Computed values

Compound  Case  Functional  Remark  Initial-state contribution to the O 1s binding energy shift from the average over O atoms in the defect-free film [eV]  ΔE_B(O 1s, initial state) with respect to the same site in the defect-free cell [eV]
underdense amorphous InGaZnO4 of density 5.53 g/cm³  O atom (bonded to 3 In and 1 Ga; to 3 In without the defect; 3.59 Å from the defect) at interstitial H (charge -1; as H on metal; nearest metals Zn at 1.6 Å, Zn at 1.7 Å, In at 3.2 Å, In at 3.4 Å and Zn at 3.4 Å)  r²SCAN  not checked against measurements; a learned potential made the glass; usually not the lowest form at this charge; without the cell's charged background, about 0.2 eV higher per unit of positive charge; with the core hole its sign may differ  0.15  0.26